DFT results

## NaAc2OsSe6 in Fm-3m, #225
TPSS results
computed E_gap: 0.00 eV

## Ca2Au4AgSn3 in P-4m2, #115
PET-OMat-S (machine-learned potential) results
heat of formation: -0.46 eV atom⁻¹

## Fe2Pt7 in P-31m, #162, uniaxially strained by +1.5% along [0001]
MS2 results
electronic DOS in a window of about ±0.2 eV centered on the Fermi energy: 0.837 states/eV per atom
spin polarization around the Fermi energy: -22.18 %
largest local spin magnetic moment μ_spin: 3.250 μB

## CoPtAs in P4/nmm, #129
LDA results
electronic DOS in a window of about ±0.2 eV centered on the Fermi energy: 0.295 states/eV per atom